an antiparallel bilayer of CdI2-type ZnBr2 on PtSe2 in AbC CbA stacking (stacking listed bottom to top, anions in uppercase, layers strained to a common in-plane lattice constant) was studied in r²SCAN+rVV10 (remark: not checked against measurements), where its energy relative to AbC AcB stacking equals 59.07 meV per unit cell, its interlayer spacing between the facing atomic planes equals 3.859 Å and its electrostatic potential step (vacuum above minus below) equals 83.4 mV.

Within DFT-LDA, AbC BaC-stacked PtSSe on PtSe$_2$, with PtSSe ordered Se-Pt-S from the bottom (stacking listed bottom to top, anions in uppercase, layers strained to a common in-plane lattice constant) (remark: not checked against measurements) is found to have an energy relative to AbC AcB stacking of -3.12 meV per unit cell, an interlayer spacing between the facing atomic planes of 2.699 Å, an electrostatic potential step (vacuum above minus below) of -764.6 mV, an interlayer shear mode of rigid layers of 21.1 cm-1 and an interlayer breathing mode of rigid layers of 31.1 cm-1.

a SnSe$_2$-supported SnSSe layer (Se-Sn-S bottom to top) in the registry halfway between AbC AcB and AbC BaC (stacking listed bottom to top, anions in uppercase, layers strained to a common in-plane lattice constant) was studied in optB86b-vdW (remark: not checked against measurements; sensitive to the choice of valence shells), where its energy relative to AbC AcB stacking equals 26.30 meV per unit cell and its interlayer spacing between the facing atomic planes equals 3.114 Å.

an antiparallel bilayer of GeI2 in AbC CbA stacking (sites lettered from the bottom, anions in capitals) was studied in HSE06-D3(BJ) on r²SCAN+rVV10 geometries (remark: not checked against measurements; sensitive to the layer spacing, which this method didn't relax), where its energy relative to AbC AcB stacking equals 97.51 meV per unit cell.